Sc2PC in R-3m, no. 166 by N12 → calculated band gap 0.00 eV
Cd3ZnC4N8 in R-3m, no. 166 by GGA-PBEsol → static dielectric constant 14.3
defect chalcopyrite Al2ZnSe4 by DD-r2SCANH → calculated band gap 3.76 eV [measured: band gap 3.68 eV (single crystal, 10 K, direct, from A exciton series limit, E||c, excitonic reflection spectra)]
Au2P2Se3S in Cm, no. 8 by r2SCAN+D3(BJ) (remark: doubtful: the cell and its end members may not have kept one structure) → energy of mixing from AuPS2 and AuPSe2 in the Pm structure 17.98 meV/atom
CaBaSe2 in P63/mmc, no. 194, using the BaCaS2 cell parameters by HSE → calculated smallest direct gap 3.208 eV
GeSi3 in P2/m, -1% biaxial strain in the (010) plane by HISS → volume 20.1 Å³ per atom
Al3Ti4 in P6/mmm, no. 191 by r2SCAN+SOC → formation energy -0.41 eV per atom
SnSi7 in Pmm2, no. 25 by LDA → volume 21.3 Å³ per atom
BeSrPH in P3m1, no. 156 by GGA-PBEsol → mean electron effective mass 0.79 electron masses
Ca2H2BrI in P4mm, no. 99, using the Sr2H2BrI cell parameters by r2SCAN+D3(BJ) → lowest optical phonon at the zone centre (negative if imaginary) 57.78 cm⁻¹, mean electronic relative permittivity 3.873, long-wavelength refractive index (mean over directions) 1.968, birefringence (extraordinary less ordinary index) -0.029
TaAlBa2O6 in Fm-3m, no. 225 by HSE → volume 12.6 Å³ per atom
Ga2BP3 in Cmc21, no. 36, [010] axis strained uniaxially by -0.75% by rSCAN → calculated band gap 1.42 eV